First-principles data

formula & space group & case & method & remark & bulk elastic modulus [GPa] & observed \\
\hline
Th$_{2}$AsO$_{2}$I & No. 99 & - & PBEsol & - & 43 & - \\
Y2PdZnSn4 & P4/mmm & - & PET-OMat-S (machine-learned potential) & - & 65 & - \\
FeCoPtNi & No. 47 & - & EAM (force field) & - & 185 & - \\
SiGe & Pm & - & r2SCAN & - & 86 & - \\
InAlO$_{3}$ & No. 146 & - & SevenNet-0+D3(BJ) (machine-learned potential) & - & 179 & - \\
Ni & Fm-3m & - & LDA & - & 256 & bulk modulus 188 GPa (fcc, 0 K) \\
face-centered cubic copper & - & - & GFN1-xTB (tight binding) & - & 72 & bulk modulus 140 GPa (fcc) \\
Al$_{2}$PSb & No. 115 & - & SevenNet-0 (machine-learned potential) & - & 68 & - \\
In3P2As & P3m1 & - & PBEsol & - & 63 & - \\
CoCu2Al2 & Imm2 & - & EAM (force field) & doubtful: it relaxed to a cell whose proportions differ from the given one's by over 8% & 89 & - \\
BaSrIn$_{4}$As$_{4}$ & No. 164 & - & PET-OMat-S (machine-learned potential) & - & 41 & - \\
ZrCoP & No. 216 & - & PBE & - & 168 & - \\
Ru$_{2}$Ni$_{6}$GeSi$_{3}$ & No. 6 & - & SevenNet-l3i5 (machine-learned potential) & - & 185 & - \\
In$_{3}$Ga$_{2}$AlSb$_{6}$ & No. 5 & - & PET-OMat-S (machine-learned potential) & - & 40 & - \\
AlSb & F-43m & - & r2SCAN+D3(BJ) & - & 58 & bulk modulus 59.4 GPa (300 K) \\
InGaPBi & No. 8 & - & SevenNet-l3i5 (machine-learned potential) & - & 46 & - \\
Al$_{4}$PAs$_{3}$ & No. 160 & - & PBEsol & - & 76 & - \\
AlGaPSb & No. 6 & - & MACE-MPA-0 (machine-learned potential) & - & 66 & - \\
InGaSe2 & P-3m1 & - & PBE+D3(BJ) & - & 28 & - \\
WAl & No. 65 & - & PET-OMAD-S (machine-learned potential) & - & 202 & - \\
Mo$_{2}$MnSi & No. 225 & - & MACE-MPA-0 (machine-learned potential) & not the ground state & 215 & - \\
Ti5HfCN5 & Cm & - & PET-MAD-S 1.6 (machine-learned potential) & - & 248 & - \\
CsKCl$_{2}$ & No. 63 & - & PET-MAD-S 1.6 (machine-learned potential) & - & 16 & - \\
MoSSe & No. 164 & - & PET-OMat-S+D3(BJ) (machine-learned potential) & - & 56 & - \\
perovskite Sc$_{3}$AlN & - & - & PET-OMat-S (machine-learned potential) & - & 107 & - \\
CrGeSeTe & No. 160 & - & MACE-MPA-0 (machine-learned potential) & - & 47 & - \\
Tl3Cl2Br & P-6m2 & - & PBE & - & 17 & - \\
Ga$_{2}$PAs & No. 8 & constrained to the In$_{2}$PAs lattice & PBE & - & 17 & - \\
Mn$_{2}$CrCo & No. 25 & - & MEAM (force field) & - & 164 & - \\
Al3GaInN5 & R3m, #160 & - & MACE-MPA-0 (machine-learned potential) & - & 174 & - \\
Hf$_{2}$GeSiO$_{8}$ & No. 119 & - & PBEsol & - & 220 & - \\
rutile (titanium dioxide) & - & - & r2SCAN & - & 235 & bulk modulus 222 GPa (rutile, 298 K) \\